HSE06+D3 gives BiTe2Cl4 in P-1, triclinic a lattice constant a of 7.205 Å, a unit-cell parameter b of 7.415 Å, a lattice parameter c of 9.226 Å, a mass density of 4.208 g/cm^3, an avg. NN distance r_NN of 2.657 Å and an average distance from Te to its 2 nearest neighbors of 2.670 Å. BLYP gives La substituting for Ba in BaZn2 in Imma (1 in 8) a density of states within about 0.4 eV of the Fermi energy of 0.693 states/eV per atom. DFT-PBEsol gives a Sr substitutional on Ba (SrBa) in Ba2NdCu2NbO8 in P4/mmm, tetragonal (1 in 4) a density of states within about 0.4 eV of the Fermi energy of 0.491 states/eV per atom, a spin polarization ratio near the Fermi energy of 73.52 %, a total magnetic moment per cell of 5.157 μB and a largest local magnetic moment (spin contribution) of 2.727 μB. SCAN gives SrRuO3 in Imma a net magnetization of 0.00 Bohr magnetons per atom. In experiments on SrRuO3 (orthorhombic perovskite, Pnma), the saturation moment per atom is 0.28 μB. DFT-PBEsol predicts that a neutral W-on-Ir antisite (WIr) (site 3 of 3) in WIr2Co in Amm2, orthorhombic (32-atom cell) has a mean outward displacement of first-shell atoms from the defect site of 0.005 Å and a maximum change in position of a host atom of 0.024 Å. rMS-RPBEl predicts that ilmenite-type ZnGeO3 has an average electron effective mass of 0.22 m_e. DFT-r2SCAN gives an I substitutional on S (IS) (next to 4 Cd) in Cd3ZnS2Te2 in Pm, monoclinic (1 in 8) a lattice constant a of 6.180 Å, a unit-cell parameter b of 4.381 Å, a lattice parameter c of 8.698 Å, a ⟨d_NN⟩ (dopant site, 4-fold coordination) of 3.040 Å and a change in cell volume per atom of 3.862 %. DFT-HSE06 predicts that MoCoNi2Si5(100) surface in I-4m2, tetragonal (5.6 Å film) (remark: doubtful: it includes the strain energy of another functional's geometry) has a surface energy γ of 1.89 J/m2. DFT (LDA) predicts that ThCr2Si2-type NpCo2Si2 (remark: not the ground state) has a density of states within about 0.4 eV of the Fermi energy of 2.594 states/eV per atom, a spin polarization ratio near the Fermi energy of 0.53 % and a largest local magnetic moment (spin contribution) of 0.140 μB. DFT-HSE06 gives Sr2RhZn(11-20) surface in R3m, rhombohedral (8.6 Å film) a calculated E_g of 0.00 eV. DFT-HSE06 gives a Fe substitutional on Pd (FePd) in YPdZn4 in F-43m, cubic (1 in 4) a density of states within about 0.4 eV of the Fermi energy of 0.322 states/eV per atom, a spin polarization ratio near the Fermi energy of 8.74 %, a total magnetic moment per cell of 1.356 μB and a largest local magnetic moment (spin contribution) of 3.093 μB. DFT-PBEsol predicts that YZrHCl(11-20) surface in R3m, rhombohedral (3.5 Å film) has a film thickness t from the outermost nuclear positions of 2.308 Å and a shortest interatomic distance d_min of 1.972 Å. DFT-PBEsol predicts that HfPtGe in Pnma, orthorhombic has a cell volume per atom of 16.6 Å³ per atom. PBEsol+DMFT gives η-carbide-type Ti4Cu2O a largest persistent d-electron local moment in the paramagnet of 0.431 μB and an instantaneous d-shell moment (maximum over sites) of 1.687 μB. DFT-PBEsol gives Cu3AgCd2Ge2S2Te6 in P1, triclinic a cell volume per atom of 26.3 Å³ per atom. DFT-r2SCAN gives Ti3Si2Ge4 in C2 a ΔH_f of -0.41 eV atom⁻¹. DFT-HSE06 gives RhNiCu6 in P4/mmm, tetragonal a density of states within about 0.4 eV of the Fermi energy of 0.398 states/eV per atom. HISS gives In3GaP3Sb(010) surface in Amm2, orthorhombic (16.7 Å film) a valence band maximum below the vacuum level of 5.06 eV. DFT-PBEsol gives Co11Si5 in Pm-3m, cubic a density of states within about 0.4 eV of the Fermi energy of 1.127 states/eV per atom, a spin polarization ratio near the Fermi energy of -58.03 %, a largest local magnetic moment (spin contribution) of 1.307 μB, a magnetocrystalline anisotropy K per atom (K > 0 for an easy axis) of 0.000 meV atom⁻¹, a magnetocrystalline anisotropy constant K (K > 0 for an easy axis) of 0.000 MJ/m³ and an atomic orbital magnetic moment (most magnetic element) of 0.055 μB. optB88-vdW predicts that Li2CaZrAs4 in P4mm, tetragonal has a density of states within about 0.4 eV of the Fermi energy of 0.261 states/eV per atom. DFT-PBEsol predicts that a neutral vacant Hf site (VHf) (site 2 of 2) in Hf3Ti2C5 in Immm, orthorhombic (30-atom cell, from the pure elements) has a formation enthalpy of 9.72 eV. DFT-r2SCAN gives a Zn substitutional on Mo (ZnMo) in WC-type MoN in P-6m2, hexagonal (5.56% Zn) a density of states within about 0.4 eV of the Fermi energy of 0.500 states/eV per atom. r²SCAN+SOC predicts that Ag2Cu7 in I4/mmm, tetragonal has a density of states within about 0.2 eV of the Fermi energy of 0.287 states/eV per atom. r²SCAN+rVV10 predicts that a neutral C vacancy in ScFeCo2C in P4/mmm (30-atom cell) (remark: doubtful) has a density of states within about 0.4 eV of the Fermi energy of 0.556 states/eV per atom, a spin polarization ratio near the Fermi energy of -18.57 %, a total magnetic moment per cell of 16.96 μB and a largest local magnetic moment (spin contribution) of 2.714 μB.